First-principles data

Compound  Symmetry  Theory  Remark  E<sub>f</sub> [eV atom⁻¹]  lab value
TaVN2  P3m1  PW91  doubtful: it includes the strain energy of another functional's geometry  -0.8  -
zinc aluminate spinel  #227  PBEsol  -  -2.7  formation enthalpy -493.6 kcal/mol (gahnite, 298 K)
Ag<sub>3</sub>Cu<sub>2</sub>NiSn<sub>2</sub>  #38  LDA  doubtful: it includes the strain energy of another functional's geometry  0.0  -
HfZr<sub>4</sub>CN<sub>4</sub>  #160  vdW-DF2  doubtful: it includes the strain energy of another functional's geometry  -1.7  -
Ca<sub>2</sub>Mg<sub>4</sub>AsBi<sub>3</sub>  #8  PBE+D3(BJ)  doubtful: it includes the strain energy of another functional's geometry  -0.6  -
PtMoSe<sub>3</sub>Te  #156  MACE-MPA-0 (machine-learned potential)  doubtful: it includes the strain energy of another functional's geometry  -0.2  -
SnCd<sub>2</sub>Te<sub>3</sub>  #139  PBE+rVV10L  doubtful: it includes the strain energy of another functional's geometry  -0.3  -
SnSi4C5  R3m  PBE  -  0.1  -